First-principles data

DFT-r2SCAN gives SrCaAu$_{2}$Ge$_{2}$ in #187 a mass per unit volume of 8.19 g/cm³, an E$_{coh}$ of 3.85 eV per atom and a density of states at the Fermi energy of 0.29 per eV per atom.

DFT-r2SCAN predicts that CePt$_{2}$Sn$_{2}$ in #129 has a mass per unit volume of 11.33 g/cm³, an E$_{hull}$ (compound itself excluded from the hull) of 23 meV/atom, an E$_{coh}$ of 5.28 eV per atom and a density of states at the Fermi energy of 0.57 per eV per atom.

r²SCAN+rVV10 predicts that CsLa$_{2}$Ni$_{2}$Se$_{2}$ in #166 has a mass per unit volume of 5.88 g/cm³, an E$_{hull}$ (compound itself excluded from the hull) of 140 meV/atom, an E$_{coh}$ of 4.70 eV per atom and a density of states at the Fermi energy of 0.39 per eV per atom.

DFT-PBE gives Ba$_{3}$Ta$_{2}$O$_{8}$ in #148 a mass per unit volume of 6.40 g/cm³, an E$_{hull}$ (compound itself excluded from the hull) of 20 meV/atom and an E$_{coh}$ of 6.59 eV per atom.

r²SCAN+D4 gives Li7Bi2S2Br9 in I4/mmm a mass per unit volume of 4.32 g/cm³ and an E$_{hull}$ (compound itself excluded from the hull) of 64 meV/atom.

DFT-r2SCAN predicts that KFeO$_{3}$ in #221 has a mass per unit volume of 4.32 g/cm³, an E$_{coh}$ of 4.11 eV per atom and a density of states at the Fermi energy of 0.31 per eV per atom.

In experiments on HgAl2S4 (Fd-3m), the density is 4.68 g/cm³ (spinel, metastable high-pressure phase, X-ray density). DFT-r2SCAN predicts that HgAl2S4 in Fd-3m has a mass per unit volume of 4.63 g/cm³, an E$_{hull}$ (compound itself excluded from the hull) of 19 meV/atom and an E$_{coh}$ of 3.75 eV per atom.

DFT-r2SCAN gives ScBeP in I41md a mass per unit volume of 3.42 g/cm³, an E$_{hull}$ (compound itself excluded from the hull) of 71 meV/atom, an E$_{coh}$ of 4.79 eV per atom and a density of states at the Fermi energy of 0.04 per eV per atom.

r²SCAN+rVV10 gives Tl2Cu3O4 in C2/m a mass per unit volume of 7.65 g/cm³, an E$_{hull}$ (compound itself excluded from the hull) of 72 meV/atom and an E$_{coh}$ of 3.86 eV per atom.

r²SCAN+rVV10 gives RbV$_{2}$OTe$_{2}$ in #123 a mass per unit volume of 5.47 g/cm³, an E$_{hull}$ (compound itself excluded from the hull) of -56 meV/atom, an E$_{coh}$ of 4.50 eV per atom and a density of states at the Fermi energy of 0.36 per eV per atom.

DFT-r2SCAN gives HgSiO$_{2}$ in #191 a mass per unit volume of 5.64 g/cm³, an E$_{hull}$ (compound itself excluded from the hull) of 56 meV/atom, an E$_{coh}$ of 4.91 eV per atom and a density of states at the Fermi energy of 0.01 per eV per atom.

DFT-PBE gives CeAgSb2 in P4/nmm a mass per unit volume of 7.98 g/cm³, an E$_{hull}$ (compound itself excluded from the hull) of -77 meV/atom, an E$_{coh}$ of 3.74 eV per atom and a density of states at the Fermi energy of 1.59 per eV per atom.

DFT-r2SCAN gives Ni$_{2}$O$_{2}$F in #12 a mass per unit volume of 5.37 g/cm³, an E$_{hull}$ (compound itself excluded from the hull) of 104 meV/atom, an E$_{coh}$ of 4.53 eV per atom and a density of states at the Fermi energy of 0.07 per eV per atom.

optB86b-vdW predicts that Au$_{4}$P$_{2}$S$_{6}$ in #12 has a mass per unit volume of 5.85 g/cm³ and an E$_{hull}$ (compound itself excluded from the hull) of 31 meV/atom.

DFT-PBE gives RbBaUTe$_{3}$ in #12 a mass per unit volume of 5.67 g/cm³, an E$_{hull}$ (compound itself excluded from the hull) of 30 meV/atom and an E$_{coh}$ of 3.83 eV per atom.

In experiments on Rh3Sn2S2 (R-3m), the density is 8.243 g/cm³ (trigonal, X-ray density). DFT-r2SCAN predicts that shandite-type Rh$_{3}$Sn$_{2}$S$_{2}$ has a mass per unit volume of 8.14 g/cm³, an E$_{hull}$ (compound itself excluded from the hull) of 15 meV/atom, an E$_{coh}$ of 4.66 eV per atom and a density of states at the Fermi energy of 0.53 per eV per atom.

r²SCAN+D4 gives HgIBr in #8 a mass per unit volume of 6.05 g/cm³ and an E$_{hull}$ (compound itself excluded from the hull) of 8 meV/atom.

DFT-PBE predicts that La$_{2}$AuIn in #225 has a mass per unit volume of 8.31 g/cm³, an E$_{hull}$ (compound itself excluded from the hull) of 87 meV/atom, an E$_{coh}$ of 4.04 eV per atom and a density of states at the Fermi energy of 1.26 per eV per atom.

DFT-r2SCAN gives LiLuO2 in C2/m a mass per unit volume of 7.52 g/cm³, an E$_{hull}$ (compound itself excluded from the hull) of 28 meV/atom and an E$_{coh}$ of 6.05 eV per atom.

DFT-r2SCAN gives CsRbCN$_{2}$ in #164 a mass per unit volume of 3.09 g/cm³, an E$_{hull}$ (compound itself excluded from the hull) of 73 meV/atom and an E$_{coh}$ of 4.22 eV per atom.

r²SCAN+U predicts that NaCrO2(SO4) in C2/m has a mass per unit volume of 3.00 g/cm³ and an E$_{hull}$ (compound itself excluded from the hull) of 51 meV/atom.

r²SCAN+rVV10 gives Cs2ThBr6 in Fm-3m a mass per unit volume of 4.73 g/cm³, an E$_{hull}$ (compound itself excluded from the hull) of -70 meV/atom and an E$_{coh}$ of 3.95 eV per atom.

r²SCAN+rVV10 predicts that MnTi$_{2}$S$_{6}$ in #164 has a mass per unit volume of 3.35 g/cm³, an E$_{hull}$ (compound itself excluded from the hull) of 0 meV/atom and an E$_{coh}$ of 4.80 eV per atom.

r²SCAN+rVV10 predicts that CaPb$_{2}$Sb$_{2}$ in #166 has a mass per unit volume of 7.08 g/cm³, an E$_{coh}$ of 3.30 eV per atom and a density of states at the Fermi energy of 0.04 per eV per atom.

DFT-r2SCAN gives NaV$_{2}$O$_{4}$ in #10 a mass per unit volume of 3.86 g/cm³, an E$_{hull}$ (compound itself excluded from the hull) of 56 meV/atom, an E$_{coh}$ of 5.62 eV per atom and a density of states at the Fermi energy of 0.23 per eV per atom.

DFT-r2SCAN gives rubidium lithium scandium fluoride (RbLi2ScF6) in R-3c a mass per unit volume of 2.79 g/cm³, an E$_{hull}$ (compound itself excluded from the hull) of 40 meV/atom and an E$_{coh}$ of 4.89 eV per atom.

DFT-r2SCAN predicts that EuIrSi in Pnma has a mass per unit volume of 11.09 g/cm³, an E$_{hull}$ (compound itself excluded from the hull) of 72 meV/atom, an E$_{coh}$ of 5.48 eV per atom and a density of states at the Fermi energy of 0.99 per eV per atom.

DFT-r2SCAN predicts that K5Cu7P4 in P-3m1 has a mass per unit volume of 3.33 g/cm³, an E$_{hull}$ (compound itself excluded from the hull) of 33 meV/atom and an E$_{coh}$ of 3.15 eV per atom.

r²SCAN+rVV10 gives Hg$_{4}$CdO$_{5}$ in #5 a mass per unit volume of 10.70 g/cm³ and an E$_{coh}$ of 2.47 eV per atom.

DFT-r2SCAN gives Al$_{3}$BO$_{6}$ in #4 a mass per unit volume of 3.78 g/cm³, an E$_{hull}$ (compound itself excluded from the hull) of 34 meV/atom and an E$_{coh}$ of 6.51 eV per atom.

DFT-r2SCAN predicts that Mn$_{10}$Ir$_{16}$P$_{3}$ in #139 has a mass per unit volume of 15.42 g/cm³, an E$_{hull}$ (compound itself excluded from the hull) of 23 meV/atom, an E$_{coh}$ of 5.84 eV per atom and a density of states at the Fermi energy of 0.48 per eV per atom.

DFT-r2SCAN gives LaYGe$_{3}$ in #51 a mass per unit volume of 6.14 g/cm³, an E$_{hull}$ (compound itself excluded from the hull) of 37 meV/atom, an E$_{coh}$ of 4.76 eV per atom and a density of states at the Fermi energy of 0.24 per eV per atom.